DFT results

tetragonal AgGa2Se4 (P-42m), Au-for-Ag substitution, 1 of 4 replaced / HSE06 / DOS within ~0.4 eV of E_F 0.370 states/eV per atom
AlB2-type HfB2 (P6/mmm), Ta substituting for Hf, 1 in 8 / MS-PBEl / DOS within ~0.4 eV of E_F 0.134 states/eV per atom
rhombohedral Mg3VRh4 (R-3m), Cu-for-Rh substitution (next to 7 Mg, 6 Rh and 1 V), 1 of 16 replaced / HSEsol / DOS within ~0.4 eV of E_F 0.313 states/eV per atom
hexagonal Ti3Sn, Pb-for-Sn substitution, 25% Pb doping / r²SCAN / DOS within ~0.4 eV of E_F 1.129 states/eV per atom
monoclinic IrPt7Ni2 (Cm) / PBEsol (remark: doubtful: the average over energy may be far from the value at the Fermi level itself, and can even change the other way) / DOS within ~0.4 eV of E_F 1.481 states/eV per atom
AgAl6 (R-3m) / HSEsol / DOS within ~0.4 eV of E_F 0.287 states/eV per atom
orthorhombic SnSi3C (Imm2), Ge-for-C substitution (next to 4 Sn), 1 of 10 replaced / r²SCAN / DOS within ~0.4 eV of E_F 0.075 states/eV per atom
orthorhombic Ba2Au3Si (Pmm2), neutral O at an interstitial site, 24-atom simulation cell / r2SCAN+rVV10 / DOS within ~0.4 eV of E_F 0.380 states/eV per atom
rhombohedral Fe7Rh (R-3m), neutral Rh-site vacancy, 32-atom simulation cell / r²SCAN / DOS within ~0.4 eV of E_F 0.668 states/eV per atom / spin polarisation of the electronic states near the Fermi level -57.70 % / total magnetic moment per cell 79.85 μB / max. atomic spin moment m_s 2.986 μB
tetragonal Ti2Pd3Ag (P4mm) / r²SCAN / DOS within ~0.4 eV of E_F 0.487 states/eV per atom
Mg3RhPd2Ga3 (P-62m), Cu substituting for Mg, 1 in 9 / r²SCAN / DOS within ~0.4 eV of E_F 0.393 states/eV per atom
hexagonal Ca3WN3 (P63/m) / PBEsol / DOS within ~0.4 eV of E_F 0.510 states/eV per atom